Simulation summary

Crystal	Symmetry	Case	Method	Result
ordered Ga<sub>1.5</sub>In<sub>0.5</sub>O<sub>3</sub>	Cm	at 2.5 GPa	WC	V/N 11.4 A^3/atom
WCoPtNi	Pmmm	-	PBE	calculated band gap E<sub>g</sub> 0.00 eV
YSc<sub>2</sub>N<sub>3</sub>	P-3m1	-1.5% biaxial strain in the (0001) plane	MACE-MPA-0 (machine-learned potential)	V/N 12.3 A^3/atom
ordered Zr<sub>0.8</sub>Ti<sub>0.2</sub>N	C2/m	+3% biaxial strain in the (001) plane	PET-OMat-S (machine-learned potential)	energy relative to the unstrained structure 28.48 meV/atom; average of the two in-plane principal stresses (tension taken as positive) 12.46 GPa